First-principles data

When a B atom (in C6H19BHfN3O2; bonded to 2 O, and to O of the surface) of the adsorbed product of the step B-O-H* + Hf(NMe2)4 → B-O-Hf(NMe2)3* + HNMe2 (earlier: BCl3 binds at O-H and loses Cl as HCl, then H2O replaces the grafted group's Cl with OH, releasing HCl (twice)) on SiO2(101) (α-cristobalite, single SiOH: 4.9 nm⁻²) (adsorbate coverage of 0.61 per nm²) is calculated with r²SCAN+rVV10 (remark: the product may have lower forms), the smallest bonded B–O distance is 1.35 Å, the longest B–O bond length is 1.38 Å, the B–O bond length to the surface is 1.37 Å and the Δz above the uppermost heavy atom of the adsorbate-free surface is 0.6 Å.